Simulation summary

compound	symmetry	case	method	remark	result
MoNi$_3$	Pmmn	(100) top surface, in-plane current perpendicular to [001], single crystal, fully diffuse surfaces, setting with a < b	r2SCAN + a Boltzmann size-effect model	not checked against measurements; its bulk resistivity comes from a calculation that missed its lab check	electrical resistivity at T = 295 K for a square cross-section interconnect line with 5 nm width 15.9 micro-ohm cm; electrical resistivity at T = 295 K for a square cross-section interconnect line with 10 nm width 12.9 micro-ohm cm; electrical resistivity at T = 295 K for a square cross-section interconnect line with 20 nm width 11.4 micro-ohm cm
gas-phase reaction Si(iBu)(NMe2)3 → SiH(NMe2)3 + Me2C=CH2	-	-	r2SCAN-D4//PBE0-D3(BJ)	not checked against measurements	298 K reaction enthalpy 105.9 kJ mol⁻¹
Ru(0001) surface with a 1/4 ML p(2×2) oxygen adlayer in hcp hollow sites	-	C atom (bonded to H, O and 2 C) of intact adsorbed AlMe2(OiPr), adsorbate coverage of 0.99 per nm²	r2SCAN+rVV10	-	r(C-H) 1.10 Å; r(C-O) 1.46 Å; r(C-C) 1.52 Å; z coordinate relative to the highest non-hydrogen atom of the slab without adsorbate 1.9 Å
amorphous SiO2 with 4.1 Si-CH3 per nm²	-	O atom (in a molecule with no bond to the surface; bonded to C and Hf) of intact adsorbed Hf(MeCp)2Me(OMe), coverage 0.69 per nm²	r2SCAN ΔSCF on r2SCAN+rVV10 geometries	not checked against measurements; one small patch, and a learned potential made the glass	core-level O 1s binding-energy shift (relative to O bonded to C and Hf in gaseous Hf(MeCp)2Me(OMe)) -0.79 eV; initial-state part of the O 1s shift (relative to O bonded to C and Hf in gaseous Hf(MeCp)2Me(OMe)) -0.23 eV; final-state (screening) part of the O 1s shift (relative to O bonded to C and Hf in gaseous Hf(MeCp)2Me(OMe)) -0.56 eV
Ir on Ti's site in amorphous Ti38B25N37	-	mean over sites	r2SCAN	not checked against measurements; a learned potential made the glass; sites were chosen for an easy hop of the host's atom	energy barrier for hopping into an adjacent Ti vacancy 1.93 eV
gaseous IrClBr	-	name: bromochloroiridium	ωB97M-V//ωB97X-D3(BJ)	-	E(anion, optimized) − E(anion, neutral geometry) -0.08 eV
one F atom replacing one O atom in amorphous In-Ga-Zn oxide (In:Ga:Zn atomic ratio 1:3:2)	-	O site originally coordinated by three Ga atoms at 1.87, 1.87 and 1.88 Å	HISS	a learned potential made the glass; not checked against measurements; one site in one model	(1-/1+) charge transition level below the CBM -0.35 eV
InGaZnO$_4$ (amorphous)	-	Ga atom (with a share of the trapped electrons; neighbours O at 1.84, 1.84 and 1.94 Å; nearest metal Ga at 2.60 Å; 2.92 Å from the defect) at an O vacancy holding one H (charge -1; as H on metal; the missing O was bonded to 1 In, 1 Ga and 1 Zn; nearest metals Zn at 2.0 Å, In at 2.1 Å, Ga at 2.2 Å, Ga at 2.6 Å and Ga at 2.9 Å)	HSE06 on r2SCAN geometries	such values missed their lab check; a learned potential made the glass; it may ionize in a larger cell; metals trap two of the electrons, and in HSE06 such forms are almost never as stable as charge +1	nuclear quadrupole coupling constant C_Q of ⁷¹Ga 27.0 MHz; asymmetry η$_Q$ of the quadrupole coupling tensor 0.87